PBEsol+D3(BJ) run on diamond (carbon), biaxial ε∥ = +3%, (110) plane (remark: without LO-TO splitting) finished: highest zone-center phonon = 1294 cm⁻¹; vs lab value: unstrained C (diamond, Fd-3m): highest zone-centre phonon = 1332 cm⁻¹ (single crystal, T2g, Raman)
DFT (PBE) run on Ti5Nb2C3N4 in R3m, no. 160, at a pressure of 4 GPa finished: volume = 10.0 Å³ per atom
rev-vdW-DF2 run on CuPH4 in Cmmm, no. 65 finished: formation energy = 0.49 eV per atom
r2SCAN meta-GGA run on Cs2Ni4O7 in P-31m, no. 162 finished: largest spin moment on one atom = 1.800 μB
SevenNet-0 (machine-learned potential) run on RbAgF3 in Pm-3m, no. 221, input structure: Cmmm, No. 65 finished: bulk modulus = 42 GPa
WC run on ordered NbMoS1.5Se2.5 in P3m1, no. 156 (remark: doubtful) finished: density of states within about 0.4 eV of the Fermi level = 0.374 states/eV per atom
DFT (PBE) run on ordered Rb0.5K0.5H in P4/mmm, no. 123 finished: hole mass (harmonic mean over directions) = 0.984 m_e, shear modulus (Hill average) = 9.52 GPa, Young's modulus (Hill average) = 22.86 GPa, elastic constant C11 = 25.14 GPa, elastic constant C12 = 7.30 GPa
PET-MAD-S 1.6 (machine-learned potential) run on ordered Hf0.75Zr0.25O2 in P-42m, no. 111, biaxial ε∥ = -0.5%, (001) plane finished: energy relative to the unstrained cell = 1.088 meV/atom, mean in-plane stress, positive in tension = -3.084 GPa
DFT (PBEsol) run on W2Rh3Co3 in Amm2, no. 38 finished: lattice constant a = 4.210 Å, lattice constant b = 5.295 Å, lattice constant c = 9.087 Å, density = 13.99 g/cm³, mean distance to the nearest neighbour = 2.553 Å
DFT (PBEsol) run on SnSi6C7 in R3m, no. 160 finished: hole mass (harmonic mean over directions) = 0.608 m_e
rev-vdW-DF2 run on Li2HCl in R-3m, no. 166, +3% uniaxial deformation along [1-100] finished: energy relative to the unstrained cell = 1.330 meV/atom, uniaxial stress, positive in tension = 1.022 GPa
DFT (PBEsol) run on Hf2TiVO8 in Cmm2 finished: largest spin moment on one atom = 0.918 μB
DFT-LDA run on Ba2ZrSnO6 in P4/mmm, -2.4% biaxial strain in the (001) plane (remark: doubtful) finished: hole mass (harmonic mean over directions) = 1.361 m_e
DFT (PBEsol) run on ordered In0.5Ga0.5Te in I222, no. 23 (remark: doubtful: the gap is so narrow that the bands may be crossed or inverted) finished: theoretical band gap = 0.02 eV
r2SCAN meta-GGA run on Mg5ZnSe6 in Cmmm, no. 65 finished: formation energy = -1.30 eV per atom
MACE-MPA-0 (machine-learned potential) run on GaAl2B3Sb6 in P3m1, no. 156 finished: volume = 23.7 Å³ per atom